* trirutile Ta₂VO₆: r2SCAN+U field gradient Vzz (Ta) -6.68 ×10²¹ V/m², field gradient's asymmetry (Ta) 0.62, quadrupole coupling size (Ta) 512 MHz, highest NQR line (Ta) 105 MHz, field gradient Vzz (V) -1.40 ×10²¹ V/m², field gradient's asymmetry (V) 0.17
* triclinic TlPuGeS₄ (space group P1̄): HSE calculated least direct gap 2.53 eV
* RbCu3S2 (space group C2/m): HSE calculated least direct gap 1.58 eV, calculated band gap with spin-orbit coupling 1.54 eV
* tetragonal NiSnTaO₆ (space group P4₂nm): r2SCAN+U field gradient Vzz (Ta) -26.2 ×10²¹ V/m², field gradient's asymmetry (Ta) 0.20, quadrupole coupling size (Ta) 2008 MHz, highest NQR line (Ta) 428 MHz
* rhombohedral CsMg₂In₂Cl₇ (space group R32): r2SCAN+rVV10 shifted to the HSE06 gap refractive index at 589 nm (across c) 1.75, refractive index at 589 nm (along c) 1.74
* hexagonal Nb₂Fe₃Sn (space group P6₃/mmc): r²SCAN plasma frequency 1.70 eV, rms Fermi velocity 1.71 ×10⁵ m/s, resistivity times mean free path 31.4 ×10⁻¹⁶ Ω m², lowest plasma frequency 1.64 eV, highest plasma frequency 1.73 eV, resistivity times mean free path along best axis 30.0 ×10⁻¹⁶ Ω m²
* tetragonal Zr₂PdGa₂ (space group P4/mbm): r²SCAN electrons per atom (filled shells, Ga 4p) 2.4, band centre from the Fermi level (filled shells, Ga 4p) -2.71 eV
* CoNi3 (space group Imm2): r²SCAN calculated band gap 0.0 eV
* Ca2HfIr4Ge3 (space group P-4m2): r²SCAN nearest neighbours (Ir–Ge) 2.47 Å, nearest neighbours (Hf–Ir) 2.60 Å, nearest neighbours (Ca–Ge) 3.16 Å
* Na5SiAs3 (space group P21/c): r2SCAN shifted to the HSE06 gap calculated onset above band gap 0.12 eV, onset of direct absorption at 10 per μm 2.26 eV, direct absorption at 589 nm 5.5 per μm, efficiency of an ideal solar cell 0.5 μm thick by direct absorption 26.5 %
* orthorhombic SrVO₂(SeO₃)F (space group Pbca): r2SCAN shifted to the HSE06 gap refractive index at long wavelengths 1.92, electronic permittivity 3.69, refractive index at 589 nm 1.97, birefringence at long wavelengths 0.173, birefringence at 589 nm 0.199, Abbe number 25
* tetragonal Sr₂PtAg₃Sn₄ (space group P4̄m2): r²SCAN permittivity at 633 nm (ε1) -7.2, permittivity at 633 nm (ε2) 8.8
* monoclinic Ca₂FePdO₆ (space group C2/m): r2SCAN+U field gradient Vzz (Ca) -2.74 ×10²¹ V/m², field gradient's asymmetry (Ca) 0.48, quadrupole coupling size (Ca) 2.70 MHz, highest NQR line (Ca) 0.566 MHz, field gradient Vzz (Fe) -1.10 ×10²¹ V/m², field gradient's asymmetry (Fe) 0.37
* orthorhombic MgNi₂As (space group Cmcm): r²SCAN electrons per atom (filled shells, Ni 3d) 8.9, band centre from the Fermi level (filled shells, Ni 3d) -1.97 eV, electrons per atom (filled shells, As 4s) 1.7, band centre from the Fermi level (filled shells, As 4s) -12.42 eV, electrons per atom (filled shells, As 4p) 4.1, band centre from the Fermi level (filled shells, As 4p) -4.99 eV
* BaCaMn2O5 (space group P4/mmm): r2SCAN+U electron density of states mass 2.5 m_e, effective density of conduction states at 300 K 9.7e+19 per cm³, distance to the next conduction band of its spin 0.01 eV, hole mass 3.3 m_e, hole density of states mass 6.7 m_e, effective density of valence states at 300 K 4.4e+20 per cm³
* Li2BaSb2 (space group I4/mmm): r2SCAN+rVV10 mean Bader basin volume (Li) 3.9 Å³, mean Bader basin volume (Ba) 29.4 Å³, mean Bader basin volume (Sb) 48.4 Å³
* tetragonal Sc₂Cu₂In (space group P4₂/mnm): r²SCAN interband ε2 (3 eV) 9.7, interband ε2 (5 eV) 8.2
* Ti4W (space group P21/m): r²SCAN net magnetic moment 0.0 μB per atom
* monoclinic SrTiF₅ (space group C2/c): HSE calculated least direct gap 3.58 eV
* tetragonal Na₃O(NO₂) (space group I4cm): HSE calculated least direct gap 2.38 eV, calculated band gap with spin-orbit coupling 2.38 eV
* tetragonal LiTlCoF₆ (space group P4₂nm): r2SCAN+U net magnetic moment 0.0 μB per atom
* tetragonal Ac₂ZrN₂S₂ (space group I4/mmm): r²SCAN mean Bader charge (Ac) 2.07 e, mean Bader charge (Zr) 2.30 e, mean Bader charge (N) -1.83 e, mean Bader charge (S) -1.39 e
* orthorhombic K₅SbO₄F₂ (space group Amm2): r²SCAN mean electron effective mass 0.63 electron masses
* triclinic Ni₂RhTe₄ (space group P1̄): r²SCAN formation energy -0.3 eV per atom
* Tl3AlCr2Se6 (space group C2/m): r²SCAN field gradient Vzz (Al) 0.34 ×10²¹ V/m², field gradient's asymmetry (Al) 0.21, quadrupole coupling size (Al) 1.19 MHz, highest NQR line (Al) 0.355 MHz, field gradient Vzz (Cr) 0.73 ×10²¹ V/m², field gradient's asymmetry (Cr) 0.04
* Cs4NaCr3Br12 (space group Im-3m): HSE calculated band gap 0.0 eV
* monoclinic Tb(OH)₂Cl (space group P2₁/m): HSE (remark: 4f levels left out) calculated band gap 6.2 eV
* Cs3OsCl7 (space group P4/mbm): r2SCAN+rVV10 largest spin moment within a sphere 1.20 μB, best other order less best altermagnet -4.8 meV per magnetic atom
* cubic Cu₃B₇O₁₃Cl (space group F4̄3c): r2SCAN+U electrons per atom (filled shells, Cl 3p) 5.7, band centre from the valence band top (filled shells, Cl 3p) -0.52 eV
* orthorhombic YRhAl₃ (space group Pnma): r²SCAN mean Bader charge (Y) 1.56 e, mean Bader charge (Rh) -4.31 e, mean Bader charge (Al) 0.92 e
* trigonal CaYIrO₆ (space group P3̄1c): r²SCAN log moment slope with log volume 0.02, hydrostatic bulk modulus 79.9 GPa
* orthorhombic Ba₂ScP₂ (space group Ibam): r2SCAN+rVV10 mean Bader charge (Ba) 1.21 e, mean Bader charge (Sc) 1.52 e, mean Bader charge (P) -1.97 e